* Pt in place of one Si atom 2.8 Å below the Si/Ti-terminated C54-TiSi2(131) surface, axes a < b < c: rev-vdW-DF2 vertical offset of Pt above the highest atoms of the clean substrate -2.76 Å, distance of Pt from the ideal lattice position 0.08 Å, shortest Pt–Si distance 2.51 Å, shortest Pt–Ti distance 2.66 Å, Bader charge on Pt -1.40 e, maximum host-atom displacement 0.15 Å